First-principles data

BEEF-vdW predicts that Cs2UO2Br4 (C2/m) has a Voigt–Reuss–Hill shear modulus of 3.78 GPa, an E_Hill of 10.19 GPa, a VRH Poisson's ratio of 0.346, an isotropic aggregate V_P of 1.925 km s⁻¹ and a S-wave velocity of the polycrystalline material of 0.933 km s⁻¹.

DFT-LDA predicts that C18H12F4 (#2) (remark: doubtful: it includes the strain energy of another functional's geometry) has a heat of formation of -0.24 eV/atom.

r²SCAN+D3(BJ) gives C4H6O2 (#14) (at 6 GPa) a hole effective mass m_h* harmonically averaged over directions of 2.896 mₑ.

N12 predicts that the Fe-Zn-Ga compound Fe4ZnGa (#12) (spins parallel) has a net magnetization of 1.43 μB per atom.

PET-OMat-S (machine-learned potential) gives Hf2S2SeTe (#11) (remark: doubtful: it relaxed to a cell whose proportions differ from the given one's by over 8%) a heat of formation of -1.34 eV/atom.

PBEsol+DMFT predicts that niobium palladium silicide (NbPdSi) (#62) (+2.4% biaxial strain in the (010) plane) has a theoretical VBM–CBM gap of 0.00 eV.

optB88-vdW predicts that Al3Ga3Sb2PAs3 (#8) (remark: doubtful) has a CBM effective mass of 0.21 mₑ.

r²SCAN+rVV10 predicts that the Fe-Co-Pt compound Fe2Co3Pt (#164) has a net magnetization of 1.88 μB per atom.

MACE-MPA-0 (machine-learned potential) predicts that AlGa3Sb2As2 (R3m) has a C44 of 23.46 GPa, a VRH Poisson's ratio of 0.281, a Vickers hardness predicted by an empirical model of 4.092 GPa, an isotropic aggregate V_P of 4.255 km s⁻¹, a S-wave velocity of the polycrystalline material of 2.347 km s⁻¹ and a Debye temperature Θ_D from the average sound velocity of 261.0 K.

DFT-LDA gives calcium copper beryllium phosphide (Ca3Cu2Be2P4) (#164) a theoretical VBM–CBM gap of 0.00 eV.

r²SCAN+D3(BJ) gives C7H6FN3O4S2 (#1) (+2.4% biaxial strain in the (001) plane) (remark: doubtful) a CBM effective mass of 6.69 mₑ.

vdW-DF3-opt1 gives niobium silicide (Nb3Si2) (#127) (at 10 GPa) (remark: doubtful: the average over energy may be far from the value at the Fermi level itself, and can even change the other way) a DOS near E_F (about ±0.2 eV) of 0.685 states/eV per atom.